Computed values

low-density non-crystalline InGaZnO4 (mass density 5.24 g/cm³), O atom (neighbours Ga at 1.93 Å (which has 5 O), In at 2.15 Å (4 O), In at 2.19 Å (6 O), In at 2.21 Å (5 O); 3.16 Å from the defect) at an O vacancy (charge +1; the missing O was bonded to 1 In, 1 Ga and 1 Zn; nearest metals In at 2.3 Å, Zn at 2.6 Å, Zn at 2.8 Å, Ga at 2.9 Å and In at 3.1 Å) by HSE06 on r2SCAN geometries (remark: a learned potential made the glass; it may ionize in a larger cell; this form is never the stable one in HSE06) -> s-orbital spin population in the atom's PAW sphere 0.011 electrons, spin-up minus spin-down p occupancy of the atom's PAW sphere 0.043 electrons